According to transition-state theory on optB88-vdW//r²SCAN+rVV10, the reaction [C4H9O3P]H* + Hf(NMe2)4 → [C4H9O3P]Hf(NMe2)3* + HNMe2 (Hf(NMe2)4 = tetrakis(dimethylamido)hafnium) at a full inhibitor layer of butylphosphonic acid (bound by BuPO3H2 + OH* → PC4H10O3* + H2O; 0.7 per nm²) on methylated a-SiO2 (SiOCH model) with 2.8 Si-CH3 and 1.4 OH per nm² (1.45 nm² supercell, gas pressure 10 Pa) (remark: not checked against measurements; one patch of a glass that a learned potential made; the slab may have a lower form; with estimated vibrations) has a Arrhenius activation energy of desorption of the gaseous product (250 °C) of 0.73 eV and a log10 of the rate constant of desorption of the gaseous product in s⁻¹ (250 °C) of 10.7. At the transition-state theory on HSE06-D3(BJ)//r²SCAN+rVV10 level, the reaction NH2* + BuSH → SBu* + NH3 (BuSH = butanethiol) on a-Si3N4 surface bearing 4.3 NH2 groups and 4.3 NH groups per nm² (1.16 nm² supercell, gas pressure 10 Pa) (remark: not checked against measurements; its edge-sharing tetrahedra may be unusually reactive; one patch of a glass that a learned potential made; the slab has a lower form) shows a Arrhenius activation energy of desorption of the gaseous product (250 °C) of 0.45 eV and a log10 of the rate constant of desorption of the gaseous product in s⁻¹ (250 °C) of 10.6.